First-principles data

At the PBEsol level, TaTiSi2 [R-3m] (-1% biaxial strain in the (0001) plane) shows a strain normal to the (0001) plane of 1.561 %. According to LDA, rhombohedral AlInO6Sc2 [#146] (+0.5% biaxial strain in the (0001) plane) has a strain normal to the (0001) plane of -0.456 %. At the PBEsol level, In5P4Sb [R3m] (-1% biaxial strain in the (0001) plane) shows a strain normal to the (0001) plane of 0.622 %. According to PBE, TiVO3 [R-3] (-2% biaxial strain in the (0001) plane) (remark: not the ground state) has a strain normal to the (0001) plane of 2.084 %. At the PBE level, Mn6IrPt [P-6m2] (+1.5% biaxial strain in the (0001) plane) shows a strain normal to the (0001) plane of -0.852 %. According to r2SCAN, zeta′-Au5Sn (-0.75% biaxial strain in the (0001) plane) (remark: doubtful: the k-mesh, or the interpolation on it, may be too coarse) has a strain normal to the (0001) plane of 0.927 %. According to PBE, wurtzite GaAs [P63mc] (+1.2% biaxial strain in the (0001) plane) has a strain normal to the (0001) plane of -0.390 %. At the PBEsol level, rhombohedral ordered Sn0.25Si0.75 [#160] (+0.75% biaxial strain in the (0001) plane) shows a strain normal to the (0001) plane of -0.373 %. According to PBE, hexagonal Ag5Eu [#191] (-0.5% biaxial strain in the (0001) plane) has a strain normal to the (0001) plane of 0.420 %. According to LDA, hexagonal ordered Ta0.5Nb0.5C [#174] (-1.5% biaxial strain in the (0001) plane) has a strain normal to the (0001) plane of 1.177 %. According to LDA, rhombohedral ordered Sn0.375Si0.625 [#160] (+0.8% biaxial strain in the (0001) plane) has a strain normal to the (0001) plane of -0.376 %. At the r2SCAN level, hexagonal HfN2W [#174] (+0.75% biaxial strain in the (0001) plane) shows a strain normal to the (0001) plane of -0.352 %. At the PBEsol level, trigonal Mn2Sb2Sc [#164] (-2.4% biaxial strain in the (0001) plane) shows a strain normal to the (0001) plane of 3.629 %. According to PBE, rhombohedral C5Ti8 [#166] (-0.75% biaxial strain in the (0001) plane) has a strain normal to the (0001) plane of 0.402 %. According to PBE, trigonal AsCdMg2P [#156] (-1.2% biaxial strain in the (0001) plane) has a strain normal to the (0001) plane of 0.791 %. At the rev-vdW-DF2 level, Sc2Ge2Te5 [P-3m1] (-1.5% biaxial strain in the (0001) plane) shows a strain normal to the (0001) plane of 1.097 %. According to r2SCAN, trigonal Hf4N6NbZr [#156] (+1.5% biaxial strain in the (0001) plane) has a strain normal to the (0001) plane of -1.380 %. According to PBEsol, trigonal CoNiRuSi6 [#156] (+1% biaxial strain in the (0001) plane) has a strain normal to the (0001) plane of -0.706 %. According to r²SCAN+D3(BJ), trigonal MoNb2S8W [#156] (+3% biaxial strain in the (0001) plane) has a strain normal to the (0001) plane of -0.879 %. At the LDA level, rhombohedral AsGaInP [#160] (-2.4% biaxial strain in the (0001) plane) shows a strain normal to the (0001) plane of 1.361 %. According to r2SCAN, trigonal Mo2N6TaW3 [#156] (+1.6% biaxial strain in the (0001) plane) has a strain normal to the (0001) plane of -1.056 %. At the PBEsol level, rhombohedral ordered In0.4Ga0.6N [#160] (+1% biaxial strain in the (0001) plane) shows a strain normal to the (0001) plane of -0.513 %. According to PBEsol, hexagonal MoRu4 [#187] (-1% biaxial strain in the (0001) plane) has a strain normal to the (0001) plane of 0.630 %. According to PBE, 4H-Ge (-3% biaxial strain in the (0001) plane) has a strain normal to the (0001) plane of 1.067 %. At the PBEsol level, ZrSiC2 [P3m1] (-2% biaxial strain in the (0001) plane) shows a strain normal to the (0001) plane of 1.236 %. According to PBE+D3(BJ), GaS [P-6m2] (+1.5% biaxial strain in the (0001) plane) has a strain normal to the (0001) plane of -0.963 %. At the rev-vdW-DF2 level, trigonal CrS2Se2Ta [#156] (+1.5% biaxial strain in the (0001) plane) shows a strain normal to the (0001) plane of -0.701 %. According to LDA, hexagonal C2GeTi [#186] (+0.8% biaxial strain in the (0001) plane) has a strain normal to the (0001) plane of -0.449 %. According to PBEsol, Sr2BiTaO6 [R-3] (+3% biaxial strain in the (0001) plane) has a strain normal to the (0001) plane of -2.235 %. According to PBE, SiSn [P63mc] (+0.5% biaxial strain in the (0001) plane) (remark: doubtful) has a strain normal to the (0001) plane of -0.173 %. At the PBE level, hexagonal Br2ClTl3 [#187] (-2.4% biaxial strain in the (0001) plane) shows a strain normal to the (0001) plane of 2.159 %. According to PBEsol, hexagonal CaGe2 [#186] (+2% biaxial strain in the (0001) plane) has a strain normal to the (0001) plane of -1.426 %.